{"formula": "4H-Ag", "sg": "P6_3/mmc", "xc": "HSE03", "DOS near E_F (about ±0.2 eV) [states/eV per atom]": 0.247, "mean magnitude of the group velocity on the Fermi surface [10⁵ m/s]": 15.38}
{"formula": "Rb2WClI2Br3", "sg": "Fmm2", "xc": "HSE06 hybrid DFT", "remark": "doubtful: it includes the strain energy of another functional's geometry", "mixing energy relative to Rb2WClBr5 and Rb2WClI5 in the I4mm structure [meV/atom]": -0.689}
{"formula": "B2 RuAl", "sg": "Pm-3m", "case": "Sb replacing Ru, 1 in 16", "xc": "PET-MAD-S 1.6 (machine-learned potential)", "substitutional energy [eV]": 1.64}
{"formula": "(100)-oriented Ti4Fe surface", "sg": "I4/m", "case": "10.6 Å film", "xc": "OFR2", "remark": "doubtful: it includes the strain energy of another functional's geometry", "E_surf [J/m2]": 2.39}
{"formula": "(100)-oriented orthorhombic LiInS2 surface", "case": "10.3 Å film", "xc": "HSE06 hybrid DFT", "electron affinity [eV]": 3.82}
{"formula": "LaCoC2", "sg": "Amm2", "xc": "HISS", "DOS near E_F (about ±0.4 eV) [states/eV per atom]": 0.068}
{"formula": "MgBeHg6S8", "sg": "F-43m", "xc": "AM05", "remark": "doubtful: it includes the strain energy of another functional's geometry", "enthalpy of formation [eV atom⁻¹]": -0.35}
{"formula": "Y4TaN5", "sg": "I4", "case": "(110) surface, 21.1 Å film", "xc": "r2SCAN meta-GGA", "E_surf [J/m2]": 1.88}
{"formula": "(11-20)-oriented PdZnF6 surface", "sg": "R-3", "case": "5.0 Å film", "xc": "r2SCAN meta-GGA", "E_surf [J/m2]": 0.85}
{"formula": "Hg2TeO4", "sg": "P2/c", "xc": "DFT-LDA", "remark": "doubtful: it includes the strain energy of another functional's geometry", "enthalpy of formation [eV atom⁻¹]": -0.78}
{"formula": "Ga4Al4N5As3", "sg": "Cm", "case": "neutral vacancy on the Ga sublattice (next to 2 N), 32-atom cell", "xc": "HSE06 hybrid DFT", "DOS near E_F (about ±0.4 eV) [states/eV per atom]": 0.125}
{"formula": "Ti3TaSn2", "sg": "P-3m1", "case": "(10-10) surface, 16.1 Å film", "xc": "r2SCAN+SOC", "remark": "doubtful: it includes the strain energy of another functional's geometry", "E_surf [J/m2]": 1.76}